First-principles data

Within DFT (r2SCAN), hydrogen interstitial defect in a-Ga-Zn-O, Ga/Zn = 1/1 (charge -1, H bonded to an O whose Zn neighbours lie at 1.91 and 1.99 Å, next O at 2.42 Å from the H) (remark: a learned potential made the glass; this method's wavenumbers just missed their lab check) is found to have a harmonic O–H stretch wavenumber of 3688 cm-1, a d(O–H) of 0.969 Å and a net atomic charge of H from Bader analysis of 0.59 e.

Within DFT (r2SCAN), a-In-Ga-Zn-O (In:Ga:Zn = 10:1:1) containing an H_i defect (charge -1, H bonded to an O whose In neighbours lie at 2.11 and 2.14 Å, next O at 1.96 Å from the H) (remark: a learned potential made the glass; this method's wavenumbers just missed their lab check) is found to have a harmonic O–H stretch wavenumber of 3389 cm-1, a d(O–H) of 0.983 Å and a net atomic charge of H from Bader analysis of 0.61 e.

Within DFT (r2SCAN), interstitial H in amorphous InGaZnO4 of low density (5.53 g/cm³) (charge -1, as a hydroxyl whose O is bonded to Ga at 1.89 Å, In at 2.16 Å, with the next O 1.62 Å from H) (remark: a learned potential made the glass; this method's wavenumbers just missed their lab check) is found to have a harmonic O–H stretch wavenumber of 2831 cm-1, a d(O–H) of 1.010 Å and a net atomic charge of H from Bader analysis of 0.63 e.

amorphous Ga2O3 containing an H_i defect (charge +1, H bonded to an O whose Ga neighbours lie at 1.88 and 1.99 Å, next O at 1.92 Å from the H) was studied in DFT (r2SCAN) (remark: a learned potential made the glass; this method's wavenumbers just missed their lab check), where its harmonic O–H stretch wavenumber equals 3393 cm-1, its d(O–H) equals 0.983 Å and its net atomic charge of H from Bader analysis equals 0.62 e.

Within DFT (r2SCAN), hydrogen interstitial defect in a-In-Ga-O, In/Ga = 1/1 (charge state -1, OH group bound to Ga (1.85 Å) and In (2.14 Å) through O, H···O distance to the next O 1.68 Å) (remark: a learned potential made the glass; this method's wavenumbers just missed their lab check) is found to have a harmonic O–H stretch wavenumber of 3149 cm-1, a d(O–H) of 0.992 Å and a net atomic charge of H from Bader analysis of 0.62 e.

Within DFT (r2SCAN), a-In-Ga-Zn-O (In:Ga:Zn = 2:1:1) containing an H_i defect (q = -1, O–H group with O–Ga = 1.96, 2.20 Å, O–In = 2.37 Å, H···O = 2.28 Å to the next O) (remark: a learned potential made the glass; this method's wavenumbers just missed their lab check) is found to have a harmonic O–H stretch wavenumber of 3573 cm-1, a d(O–H) of 0.976 Å and a net atomic charge of H from Bader analysis of 0.60 e.

Within DFT (r2SCAN), hydrogen interstitial defect in a-In-Ga-O, In/Ga = 1/2 (q = -1, O–H group with O–In = 2.14, 2.30 Å, O–Ga = 2.34 Å, H···O = 1.56 Å to the next O) (remark: a learned potential made the glass; this method's wavenumbers just missed their lab check) is found to have a harmonic O–H stretch wavenumber of 2993 cm-1, a d(O–H) of 0.998 Å and a net atomic charge of H from Bader analysis of 0.61 e.

Within DFT (r2SCAN), interstitial H in amorphous In-Ga-Zn oxide (In:Ga:Zn = 2:1:3) (charge -1, as a hydroxyl whose O is bonded to In at 2.11 Å, In at 2.25 Å, with the next O 2.0 Å from H) (remark: a learned potential made the glass; this method's wavenumbers just missed their lab check) is found to have a harmonic O–H stretch wavenumber of 3458 cm-1, a d(O–H) of 0.980 Å and a net atomic charge of H from Bader analysis of 0.59 e.

interstitial H in amorphous Ga-Zn oxide (Ga:Zn = 5:1) (charge +1, as a hydroxyl whose O is bonded to Ga at 1.82 Å, Ga at 1.97 Å, with the next O 1.9 Å from H) was studied in DFT (r2SCAN) (remark: a learned potential made the glass; this method's wavenumbers just missed their lab check), where its harmonic O–H stretch wavenumber equals 3433 cm-1, its d(O–H) equals 0.979 Å and its net atomic charge of H from Bader analysis equals 0.61 e.

Within DFT (r2SCAN), a-In-Ga-Sn-O (In:Ga:Sn = 4:1:1) containing an H_i defect (charge state +1, OH group bound to Sn (2.08 Å) and In (2.23 Å) through O, H···O distance to the next O 2.3 Å) (remark: a learned potential made the glass; this method's wavenumbers just missed their lab check) is found to have a harmonic O–H stretch wavenumber of 3623 cm-1, a d(O–H) of 0.974 Å and a net atomic charge of H from Bader analysis of 0.60 e.

Within DFT (r2SCAN), a-In-Ga-Zn-O (In:Ga:Zn = 5:1:6) containing an H_i defect (+1 charge, hydroxyl H on an O linked to In at 2.18, 2.22, 2.55 Å, next O at 2.31 Å from H) (remark: a learned potential made the glass; this method's wavenumbers just missed their lab check) is found to have a harmonic O–H stretch wavenumber of 3667 cm-1, a d(O–H) of 0.971 Å and a net atomic charge of H from Bader analysis of 0.58 e.

amorphous In2O3 containing an H_i defect (-1 charge, hydroxyl H on an O linked to In at 2.09, 2.40, 2.49 Å, next O at 1.92 Å from H) was studied in DFT (r2SCAN) (remark: a learned potential made the glass; this method's wavenumbers just missed their lab check), where its harmonic O–H stretch wavenumber equals 3437 cm-1, its d(O–H) equals 0.982 Å and its net atomic charge of H from Bader analysis equals 0.62 e.

interstitial H in amorphous Ga-Zn oxide (Ga:Zn = 1:5) (charge +1, as a hydroxyl whose O is bonded to Zn at 1.98 Å, Zn at 2.02 Å, Zn at 2.03 Å, with the next O 1.65 Å from H) was studied in DFT (r2SCAN) (remark: a learned potential made the glass; this method's wavenumbers just missed their lab check), where its harmonic O–H stretch wavenumber equals 2863 cm-1, its d(O–H) equals 1.008 Å and its net atomic charge of H from Bader analysis equals 0.62 e.

Within DFT (r2SCAN), a-In-Ga-Zn-O (In:Ga:Zn = 1:3:2) containing an H_i defect (charge state -1, OH group bound to Zn (1.99 Å) and Ga (2.10 Å) through O, H···O distance to the next O 1.85 Å) (remark: a learned potential made the glass; this method's wavenumbers just missed their lab check) is found to have a harmonic O–H stretch wavenumber of 3396 cm-1, a d(O–H) of 0.981 Å and a net atomic charge of H from Bader analysis of 0.58 e.

Within DFT (r2SCAN), a-In-Ga-Zn-O (In:Ga:Zn = 1:1:2) containing an H_i defect (q = +1, O–H group with O–Zn = 1.90, 2.06 Å, O–In = 2.32 Å, H···O = 1.65 Å to the next O) (remark: a learned potential made the glass; this method's wavenumbers just missed their lab check) is found to have a harmonic O–H stretch wavenumber of 2891 cm-1, a d(O–H) of 1.008 Å and a net atomic charge of H from Bader analysis of 0.64 e.

a-In-Ga-Zn-O (In:Ga:Zn = 3:1:1) containing an H_i defect (charge state -1, H forms a hydroxyl on an O with one Zn (2.10 Å) and two In neighbours (2.30, 2.36 Å), nearest other O 2.07 Å from H) was studied in DFT (r2SCAN) (remark: a learned potential made the glass; this method's wavenumbers just missed their lab check), where its harmonic O–H stretch wavenumber equals 3447 cm-1, its d(O–H) equals 0.981 Å and its net atomic charge of H from Bader analysis equals 0.59 e.